[GGA-PBEsol] NiPtMn₂ (I4/mmm) (remark: not the ground state; doubtful: it includes the strain energy of another functional's geometry): heat of formation = -0.1 eV/atom
[GGA-PBEsol] Al₃P₂As (P3m1), (112̄0) facet, film thickness 9.8 Å: mean nearest-neighbour distance = 2.362 angstrom, extent of the slab's atomic coordinates along the surface normal = 8.515 angstrom, minimum atomic pair distance r_min = 2.320 angstrom
[HSEsol] Cd2Hg3ZnTe6 (P3m1), neutral Cd-on-Hg antisite (site 2 of 3), 36-atom cell (remark: doubtful): calculated widest band gap in the vicinity of the Fermi level = 0.455 eV
[r²SCAN] scandium monotelluride (P6₃/mmc), substitutional Zr on the Sc site, 6.25% Zr substitution: density of states N(E) averaged over approximately E_F ± 0.4 eV = 0.664 states/eV per atom